1. monoclinic hafnium oxide [P21/c], Sr-H pair (Sr_{Hf}–H_{i}), charge 0, spin 1/2, about C1 symmetry, nucleus: Hf with 7 O at 1.97 to 2.32 Å, 2.1 Å from the atom with the most spin: HSE06 (remark: this charge is never the stable one; the isotropic part lacks core polarization) principal component of A(¹⁷⁷Hf) with the smallest absolute value -21.3 MHz, ¹⁷⁷Hf A-tensor eigenvalue of intermediate magnitude -23.2 MHz, ¹⁷⁷Hf HFC principal value Aii (greatest in magnitude) -25.4 MHz